Computed values

compound & case & functional & remark & In 3d core-level shift (CLS) from the mean In binding energy in the pristine film [eV] \\
\hline
In-Ga-Zn oxide (amorphous, 1:1:2 metal atomic ratio) & In atom (with a share of the trapped electrons; neighbours O at 2.16, 2.23, 2.34 and 2.62 Å; nearest metal Zn at 2.73 Å; 3.13 Å from the defect) at interstitial H (charge -1; as a hydroxyl; nearest metals Zn at 2.4 Å, Ga at 2.6 Å, Ga at 2.7 Å, Zn at 3.0 Å and Ga at 3.0 Å) & LAK ΔSCF on r2SCAN geometries & not checked against measurements; a learned potential made the glass; metals trap two of the electrons, and in HSE06 such forms are almost never as stable as charge +1; without the cell's charged background, about 0.2 eV higher per unit of positive charge & -0.19 \\